Q: What does ωB97M-V/SMD//B3LYP-D4 with 12 explicit outer waters and a learned potential's vibrations give for the aqueous conversion of [Hf(NH2O)(OH)(H2O)5]²⁺ (dodecahedral, singlet, ligand bound by 1 O on N and 1 amine N) to [Hf(NH2OH)(OH)2(H2O)5]²⁺ (dodecahedral, singlet, ligand bound by 1 O on N, protonated at amine N) (balanced by liquid water; ligand, in any protonation state: hydroxylamine) (remark: not checked against measurements; unsure by about 10 kJ/mol)?
A: The standard Gibbs energy change at 25 °C is 16.0 kJ/mol.

Q: What does scalar-relativistic r²SCAN give for an isolated pair of neutral Ta atoms (lowest electronic state found, classical scattering by the repulsive part of the potential, Ta striking Ta at rest, by laboratory energy) (remark: not checked against measurements)?
A: The nuclear stopping cross section at 200 eV is 491 eV Å², the nuclear stopping cross section at 600 eV is 1020 eV Å², the nuclear stopping cross section at 2000 eV is 2080 eV Å² and the nuclear stopping cross section at 6000 eV is 3740 eV Å².